We ran GGA-PBE on the (0001) surface of SnO2 (space group P3221) (10.6 Å film) and found that its surface energy is 0.5 J/m2.

When In₃GaSb₄(010) (space group Cm) (6.9 Å thick film) is calculated with PET-MAD-S 1.6 (machine-learned potential), the surface energy is 0.5 J/m2.

We ran HSE06@PBE on antifluorite Rb₂Se(111) (space group Fm-3m) (9.2 Å thick film) and found that its theoretical band gap is 2.6 eV.

We ran r²SCAN on CsScMoWO₈ (space group P3m1) and found that its energy of formation is -2.7 eV/atom.